FrAgSnCl2F4 (space group C2) (+1.6% biaxial strain in the (001) plane) was studied in PET-MAD-S 1.6 (machine-learned potential), where its energy relative to the unstrained cell equals 1.170 meV/atom and its mean in-plane stress, positive in tension equals 0.444 GPa.
Co1 Ir4 Zn1 (space group P4/mmm) (on the lattice of CoPt4Zn) was studied in DFT (r2SCAN), where its net magnetic moment equals 0.34 μB per atom.
Within DFT (r2SCAN), Cr1 F6 In1 (space group R-3) is found to have a largest spin moment on one atom of 2.739 μB.
Within DFT (r2SCAN), Mn1 Ni1 Sn1 (space group P63/mmc) is found to have an elastic constant C13 of 55.10 GPa, an elastic constant C33 of 145.6 GPa, an elastic constant C44 of 41.97 GPa, a largest spin moment on one atom of 3.927 μB, an orbital moment of the most magnetic element of 0.009 μB and a Poisson's ratio (Hill average) of 0.349.
half-Heusler ZrPdPb was studied in SOGGA11-X, where its calculated band gap equals 1.61 eV.
Se4 Si1 Zn2 (space group I-42d) was studied in hybrid DFT (HSE06), where its volume equals 23.5 Å³ per atom.
Ag2 As1 Cs4 P1 (space group Amm2) (+0.8% biaxial strain in the (100) plane) was studied in hybrid DFT (HSE06), where its calculated smallest direct gap equals 1.663 eV, its energy relative to the unstrained cell equals 0.415 meV/atom and its mean in-plane stress, positive in tension equals 0.234 GPa.
Within DFT (PBEsol), Al4 Co8 Nb3 W1 (space group Pm-3m) is found to have a density of states within about 0.4 eV of the Fermi level of 0.679 states/eV per atom, a spin polarisation near the Fermi level of -18.71 % and a largest spin moment on one atom of 0.994 μB.
Ga2 Ge1 Mg1 O6 (space group R-3) was studied in MACE-MPA-0 (machine-learned potential), where its formation energy equals -2.09 eV per atom.
Fe5 Si7 (space group I4mm) (-3% biaxial strain in the (001) plane) was studied in DFT (PBEsol), where its strain normal to the (001) plane equals 3.667 %.
Co6PtNi (space group C2/m) (+2.4% uniaxial strain along [100]) was studied in HISS, where its calculated band gap equals 0.00 eV.
Within WC, LaCdPTe (space group R-3m) (remark: doubtful: it includes the strain energy of another functional's geometry) is found to have a formation energy of -0.82 eV per atom.
C4H8N2OS (space group P21/c) was studied in HSE06+D3(BJ), where its calculated band gap equals 4.15 eV.
La3Pt2Ge2 (space group Immm) was studied in vdW-DF-cx (remark: doubtful: it includes the strain energy of another functional's geometry), where its formation energy equals -0.98 eV per atom.
Within TASK, SnO2 (space group P6222) is found to have a mean electron effective mass of 0.39 electron masses. As measured, SnO2 (P42/mnm) has an electron mass of 0.3 m_e (density-of-states).
Ru1 Sn8 (space group P-62m) was studied in DFT (r2SCAN), where its volume equals 25.5 Å³ per atom.